Calculated properties

Ti3InN (space group Cmmm), As-on-N substitution (AsN), site fraction 1/6 by DFT (r2SCAN) -> electronic DOS in a window of about ±0.4 eV centered on the Fermi energy 0.657 states/eV per atom
Cu2GeTe3 (space group Cm) by optB88-vdW -> electronic DOS in a window of about ±0.4 eV centered on the Fermi energy 0.243 states/eV per atom
BaMg6Al2 (space group P4/mmm), Au-on-Mg substitution (AuMg) (14-fold site), 8.33% Au substitution by r2SCAN+SOC -> electronic DOS in a window of about ±0.4 eV centered on the Fermi energy 0.420 states/eV per atom
Cr3Co (space group Pm-3n), neutral Co-on-Cr antisite, 32-atom cell by SOGGA11 -> electronic DOS in a window of about ±0.4 eV centered on the Fermi energy 1.483 states/eV per atom, degree of spin polarisation around E_F -0.71 %, total magnetic moment per cell 6.364 μB, highest spin magnetic moment among all atomic sites 0.512 μB
In5AlAs3Sb3 (space group Amm2), Sn-on-As substitution (SnAs) (next to 6 In), site fraction 1/12 by DFT (LDA) -> electronic DOS in a window of about ±0.4 eV centered on the Fermi energy 0.370 states/eV per atom
Y4Ga3Al (space group Pmm2), neutral Y vacancy (next to 2 Al and 5 Ga), 32-atom cell by DFT (PBEsol) (remark: doubtful: the average over energy may be far from the value at the Fermi level itself, and can even change the other way) -> electronic DOS in a window of about ±0.4 eV centered on the Fermi energy 0.898 states/eV per atom
Sc4CP2 (space group Pbam) by DFT (PBEsol) -> electronic DOS in a window of about ±0.4 eV centered on the Fermi energy 0.628 states/eV per atom, arithmetic mean of the Voigt and Reuss shear moduli 65.23 GPa, isotropic Young's modulus in the Voigt–Reuss–Hill (VRH) scheme 163.1 GPa, Voigt-Reuss-Hill Poisson ratio ν_VRH 0.250, longitudinal sound speed in the polycrystalline material 7.517 km/s, polycrystalline transverse sound velocity 4.339 km/s
Ti6Bi2As (space group P31m) by WC -> electronic DOS in a window of about ±0.4 eV centered on the Fermi energy 0.986 states/eV per atom
Ta3WIr4 (space group Pmmm) by hybrid DFT (HSE06) -> electronic DOS in a window of about ±0.4 eV centered on the Fermi energy 0.469 states/eV per atom
MgScCu2Ga2 (space group P-3m1) by hybrid DFT (HSE06) -> electronic DOS in a window of about ±0.4 eV centered on the Fermi energy 0.341 states/eV per atom
Pt4In7Fe (space group Fd-3m), far pair by TM -> electronic DOS in a window of about ±0.4 eV centered on the Fermi energy 0.473 states/eV per atom, total magnetic moment per cell 6.08 μB, highest spin magnetic moment among all atomic sites 3.123 μB
CuI3 (space group P-1), neutral I on the Cu site (ICu), cell size N_atoms = 32 by DFT (LDA) -> electronic DOS in a window of about ±0.4 eV centered on the Fermi energy 0.577 states/eV per atom
Cu2HgGeSe3Te (space group Cm) by DFT (LDA) -> electronic DOS in a window of about ±0.4 eV centered on the Fermi energy 0.158 states/eV per atom
SrCa2Zn2 (space group C2/m), Na substituting for Sr, 1 in 5 by vdW-DF2 -> electronic DOS in a window of about ±0.4 eV centered on the Fermi energy 0.854 states/eV per atom
CuSbSnS4 (space group Imma), P-on-Sb substitution (PSb), site fraction 1/4 by DFT (PBEsol) -> electronic DOS in a window of about ±0.4 eV centered on the Fermi energy 0.225 states/eV per atom
D03-ordered triiron aluminide by LDA (VWN) -> electronic DOS in a window of about ±0.4 eV centered on the Fermi energy 1.105 states/eV per atom, degree of spin polarisation around E_F -25.78 %, highest spin magnetic moment among all atomic sites 2.392 μB; vs lab value: ordered moment = 2.14 μB (D03, for Fe, the other Fe site, not Fe1)
Ni5Au4 (space group I4/mmm) by BEEF-vdW (remark: doubtful) -> electronic DOS in a window of about ±0.4 eV centered on the Fermi energy 1.423 states/eV per atom
Hf12ZrAl3 (space group P4/mmm), neutral Zr on the Al site (ZrAl) (site 2 of 2), cell size N_atoms = 32 by DFT (r2SCAN) -> electronic DOS in a window of about ±0.4 eV centered on the Fermi energy 1.003 states/eV per atom
Ca2MgCo2 (space group C2/m) by HISS -> electronic DOS in a window of about ±0.4 eV centered on the Fermi energy 0.453 states/eV per atom, degree of spin polarisation around E_F -9.87 %, highest spin magnetic moment among all atomic sites 1.993 μB
IrBi2O6 (space group Pc), Sn-on-Bi substitution (SnBi) (site 2 of 2), 25% Sn substitution by DFT (LDA) -> electronic DOS in a window of about ±0.4 eV centered on the Fermi energy 0.430 states/eV per atom
Mo3VS4Te4 (space group Pm), As-on-Te substitution (As_Te) (site 3 of 4), site fraction 1/8 by HSE06+D3(BJ) (remark: doubtful: the cell isn't fully relaxed) -> electronic DOS in a window of about ±0.4 eV centered on the Fermi energy 0.314 states/eV per atom
Heusler MnCo2Ge by WC -> electronic DOS in a window of about ±0.4 eV centered on the Fermi energy 0.401 states/eV per atom, degree of spin polarisation around E_F 61.17 %, highest spin magnetic moment among all atomic sites 2.915 μB; vs lab value: ordered moment = 3.61 μB (for Mn, spin moment, neutron scattering)
A15 Nb3Ir, Re-on-Nb substitution (ReNb), site fraction 1/24 by r2SCAN+rVV10 -> electronic DOS in a window of about ±0.4 eV centered on the Fermi energy 0.717 states/eV per atom
Ta3Mo8 (space group C2/m), W substituting for Ta (site 2 of 2), 1 in 9 by DFT (r2SCAN) -> electronic DOS in a window of about ±0.4 eV centered on the Fermi energy 0.465 states/eV per atom
NbMnNiGa (space group F-43m) by DFT (r2SCAN) -> electronic DOS in a window of about ±0.4 eV centered on the Fermi energy 0.765 states/eV per atom
Zr2Fe3Ge (space group P63/mmc) by WC -> electronic DOS in a window of about ±0.4 eV centered on the Fermi energy 0.684 states/eV per atom, degree of spin polarisation around E_F -7.56 %, highest spin magnetic moment among all atomic sites 1.695 μB
Hf3TaS7Se (space group P3m1), Br-on-S substitution (BrS) (site 4 of 7), site fraction 1/28 by optB88-vdW (remark: doubtful: the average over energy may be far from the value at the Fermi level itself, and can even change the other way) -> electronic DOS in a window of about ±0.4 eV centered on the Fermi energy 0.172 states/eV per atom
Pd3In7 (space group Im-3m), As-on-Pd substitution (AsPd), site fraction 1/12 by hybrid DFT (HSE06) (remark: doubtful) -> electronic DOS in a window of about ±0.4 eV centered on the Fermi energy 0.212 states/eV per atom
MgSc3Au2 (space group Pmc21), Pb-on-Mg substitution (PbMg), site fraction 1/4 by mBEEF -> electronic DOS in a window of about ±0.4 eV centered on the Fermi energy 0.640 states/eV per atom
Hf2ZrTaS8 (space group P2/m), neutral Zr on the Hf site (ZrHf) (site 1 of 2), cell size N_atoms = 24 by HSE06+D3(BJ) -> electronic DOS in a window of about ±0.4 eV centered on the Fermi energy 0.216 states/eV per atom
ThSiSe (space group I4/mmm), neutral Se on the Si site (SeSi), cell size N_atoms = 30 by GAM (remark: doubtful) -> electronic DOS in a window of about ±0.4 eV centered on the Fermi energy 0.259 states/eV per atom
Sr3Ag2Ga7 (space group C2/m), neutral Ga vacancy (VGa) (site 1 of 3), cell size N_atoms = 36 by DFT (r2SCAN) -> electronic DOS in a window of about ±0.4 eV centered on the Fermi energy 0.391 states/eV per atom